1. In5P4Sb (Cm), neutral Sb-on-In antisite (site 4 of 5), 30-atom cell, from the pure elements: MACE-MPA-0 (machine-learned potential) E_form 1.18 eV
2. Ti4Ru5Ga (P4/mmm), substitutional Al on the Ga site, 1 in 4: HISS N(E) within ~0.4 eV of E_F 0.174 states/eV per atom
3. Hf2Si (I4/mcm), (100) surface, 9.8 Å film: HSE06 (remark: doubtful: it includes the strain energy of another functional's geometry) surface energy γ 2.82 J m⁻²
4. TiAl3N4 (I4/mmm), (100) surface, 10.3 Å film: HSE06 (remark: doubtful: it includes the strain energy of another functional's geometry) surface energy γ 1.45 J m⁻²
5. Fe6CoGe (C2/m): HSE06 calculated band gap 0.00 eV
6. A15 Nb3Pt (Pm-3n), Pd substituting for Nb, 1 in 24: PET-OMat-S (machine-learned potential) energy of substitution 0.38 eV
7. TiFeSi (Pnma), (010) slab, 5.8 Å film: HSE06 calculated band gap 0.00 eV
8. CaSb2F12 (C2): HSE06+D3(BJ) (remark: doubtful: it includes the strain energy of another functional's geometry) formation energy from the elements -2.72 eV/atom